Calculations on lead-site silicon (SiPb) in tetragonal PbTiO3 (P4mm, tetragonal) (on 1 of 8 sublattice sites) with r2SCAN yield a unit cell dimension a of 3.802 Å, a c-axis lattice parameter of 4.624 Å and a ΔV/V (per-atom volumes) of 0.923 %.
With rVV10, we obtain for In2SiS3 (P-1, triclinic) a unit cell dimension a of 6.481 Å, a b of 6.710 Å and a c-axis lattice parameter of 8.291 Å.
Calculations on a (10-10)-oriented surface of Hf2Si (P-62m, hexagonal) (slab thickness = 12.5 Å) with r2SCAN yield an avg. NN distance r_NN of 2.713 Å, a geometric slab thickness excluding atomic radii of 10.91 Å and a shortest interatomic contact of 2.644 Å.
Calculations on neutral antisite zinc on the indium sublattice (ZnIn) (2-fold site) in Rh2ZnIn5 (P42/m, tetragonal) (32-atom supercell) with r2SCAN yield a density of states N(E) averaged over approximately E_F ± 0.4 eV of 0.302 states/eV per atom.
With r²SCAN+D3(BJ), we obtain for a sheet of Re2STe3 (P-1) (1 layer) a calculated minimum direct energy gap of 1.295 eV.
Calculations on Mg3Hg2Se5 (I-4m2) with r²SCAN+rVV10 yield a mean atomic volume of 27 A^3/atom.
With Stillinger-Weber (force field), we obtain for a (010)-oriented surface of CdHg4ZnS6 (Cm, monoclinic) (slab thickness = 6.1 Å) a surface energy of 0.7 J m-2.
Calculations on a (100) surface slab of MnAl (~8 Å thick, indexed on the ordered crystal's axes, outermost Al replaced by Sn) with PBEsol yield an avg. NN distance r_NN of 2.610 Å, a thickness d from the bottommost to the topmost atom of 7.682 Å and a distance from a substituent to the closest unsubstituted atom of the slab of 2.708 Å.
Calculations on a two-dimensional structure of Cd2SnBr6 (C2/m, monoclinic) (1-layer) with HSE06+D3 yield an avg. NN distance r_NN of 2.817 Å, a thickness d from the bottommost to the topmost atom of 3.302 Å, a unit cell dimension a of 4.100 Å and a b of 21.59 Å.
Calculations on a neutral zinc vacancy defect (VZn) in BeZnSn2As4 (I-42m, tetragonal) (32-atom supercell) with AM05 yield a calculated energy gap between occupied and unoccupied states of 0.000 eV.
Calculations on the (100) surface of Na2MgSnSe4 (I-4) (10.3 Å film) with PBEsol yield an electron affinity (EA) of 4.1 eV.
Calculations on the (110) surface of Li2SiO3 (Cmc21) (4.7 Å film) with r2SCAN yield a calculated band gap of 4.5 eV.